| Formula | Space group | Functional | Net magnetic moment [μB per atom] |
|---|---|---|---|
| LaPd3Ga2 intermetallic | No. 191 | DFT (r2SCAN) | 0.00 |
| Cr10Ba12B2O31 | No. 5 | r²SCAN+U | 0.00 |
| Na2ZrSe3 | C2/m | hybrid DFT (HSE06) | 0.00 |
| Li2Hg3 intermetallic | No. 199 | DFT (r2SCAN) | 0.00 |
| HB3O5 | No. 7 | DFT (PBE) | 0.00 |
| Sr-122 | No. 139 | DFT (PBE) | 0.00 |
| NaMg(SO4)F | C2/c | DFT (r2SCAN) | 0.00 |
| sodium mercury arsenide (Na4HgAs2) | No. 71 | r²SCAN+rVV10 | 0.00 |